ordered Ta0.5Nb0.5Ir2Al3 (space group I4/mmm); PET-OMat-S (machine-learned potential) (remark: without LO-TO splitting); highest Γ-point phonon frequency 405 cm^-1